Al3NAs2 (I-4m2), at 12 GPa by PBEsol (remark: without LO-TO splitting) → ω_max(Γ) 608 1/cm